We ran B2GP-PLYP-D3(BJ)//ωB97X-D3(BJ) on the gas-phase dissociative electron attachment e⁻ + GaMe(tBu) → GaMe + tBu⁻ (remark: not checked against measurements) and found that its 0 K thermochemical threshold energy is 1.14 eV. We ran r2SCAN-D4//ωB97X-D3(BJ) on gas-phase negative ion formation via e⁻ + SnF(NH2)2 → Sn(NH2)2⁻ + F (remark: not checked against measurements) and found that its 0 K thermochemical threshold energy is 3.17 eV. When the gas-phase dipolar dissociation e⁻ + Ti(NH2) → Ti⁺ + NH2⁻ + e⁻ is calculated with r2SCAN-D4//ωB97X-D3(BJ) (remark: not checked against measurements), the 0 K thermochemical threshold energy is 9.57 eV. When the capture of a free electron by vapor-phase SiH(NH2)2 with dissociation to SiH(NH2)⁻ + NH2 is calculated with r2SCAN-D4//ωB97X-D3(BJ) (remark: not checked against measurements), the 0 K thermochemical threshold energy is 2.75 eV. We ran CCSD(T)//ωB97X-D3(BJ) on the gas-phase dissociative electron attachment e⁻ + In(allyl)Me → InMe⁻ + allyl (remark: not checked against measurements) and found that its 0 K thermochemical threshold energy is 0.35 eV. When the gas-phase dissociative ionization e⁻ + ZnEt(OtBu) → Zn(OtBu) + C2H5⁺ + 2 e⁻ is calculated with r2SCAN-D4//ωB97X-D3(BJ) (remark: not checked against measurements), the 0 K thermochemical threshold energy is 11.01 eV. We ran B2GP-PLYP-D3(BJ)//ωB97X-D3(BJ) on the capture of a free electron by vapor-phase BCl2(NCO) with dissociation to BCl2⁻ + NCO (remark: not checked against measurements) and found that its 0 K thermochemical threshold energy is 4.53 eV. When the gas-phase dissociative electron attachment e⁻ + MoO2ClI → MoO2Cl + I⁻ is calculated with PBE0-D3(BJ)//ωB97X-D3(BJ) (remark: not checked against measurements), the 0 K thermochemical threshold energy is -0.07 eV.